{"formula": "loss of one H atom from adsorbed HCHO to the Ru(0001) surface, leaving HCO* and H*, at a C₂H₅ precoverage of 5.9 per nm²", "case": "1.02 nm² cell", "xc": "rev-vdW-DF2", "remark": "this method missed its lab check on clean surfaces' barriers; the layer rearranges into a higher form than its reference, and a lower one may exist; an adsorbed state may be short-lived", "reverse activation barrier from the separately adsorbed products [eV]": 0.57}
{"formula": "amorphous In-Ga-Zn oxide (In:Ga:Zn = 2:1:2)", "case": "O atom (bonded to 2 Ga and 1 Zn at 1.84 to 1.93 Å), defect-free, quenched sample 6", "xc": "LAK on r2SCAN geometries", "remark": "such values missed their lab check; a learned potential made the glass", "quadrupole coupling C_Q of ¹⁷O [MHz]": 4.39}